Task: estimate the r2SCAN result for AuSc₂Zn in Fm3̄m, cubic.
Answer: electronic DOS in a window of about ±0.2 eV centered on the Fermi energy 0.580 states/eV per atom, ⟨vF⟩ 4.827 10⁵ m/s, Drude plasma energy ħω_p averaged over directions 4.908 eV and ρ0λ averaged over transport directions 11.17 10⁻¹⁶ Ω m²

Q: What does SevenNet-0+D3(BJ) (machine-learned potential) give for AlAgCl₃Br in P1, triclinic?
A: The GH is 4.20 GPa, the Young's modulus E in the Hill approximation is 11.35 GPa, the ν_VRH is 0.351, the vL (polycrystal) is 2.387 km/s, the S-wave velocity of the polycrystalline material is 1.143 km/s and the Debye temperature from elastic wave velocities is 126.5 K.

Q: What does r2SCAN give for GaAl₃Fe₄Ge₄ in I4mm, tetragonal?
A: The mean atomic volume is 14.1 A^3/atom.

Q: What does rVV10 give for Hf2PtTe6 in P-3m1?
A: The ΔHf is -0.61 eV/atom.

Task: estimate the MS0 result for ZrBaAs₂O₈ in P3̄, trigonal (remark: doubtful).
Answer: harmonic average of the effective mass of holes over crystal directions 2.210 m0

Q: What does PBEsol give for CaRb₂ClI₃ in Immm, orthorhombic?
A: The average electron effective mass is 0.34 m0.

Task: estimate the SevenNet-l3i5 (machine-learned potential) result for MgK2ZnF6 in Fm-3m.
Answer: frequency of the lowest Γ-point optical mode (negative values denote imaginary frequencies) 68.82 cm-1

Q: What does PBEsol give for FeSi-type RuSi in P2₁3, cubic (+1% uniaxial strain along [110], other dimensions held)?
A: The frequency of the lowest Γ-point optical mode (negative values denote imaginary frequencies) is 162.0 cm-1.